According to DFT-PBEsol, a silicon atom occupying an arsenic lattice site in InGaNAs (space group Pmm2) (-2% biaxial strain in the (100) plane (indexed on the ordered cell), 25% Si doping) has a density of states within about 0.4 eV of the Fermi level of 0.168 states/eV per atom.

According to HSE06@PBE, a (010)-oriented ordered GeS0.4Te0.6 surface (space group Cm) (6.0 Å thin film) has a calculated smallest direct gap of 0.950 eV.

At the DFT-PBEsol level, Pb2Bi2Fe2ZrTiO12 (space group C2) (remark: not the ground state) shows a mean electron mass of 1.43 electron masses.

At the DFT-PBEsol level, a (010)-oriented Ta2S5 surface (space group Pmmn) (7.5 Å thin film) shows an ionization potential of 5.38 eV.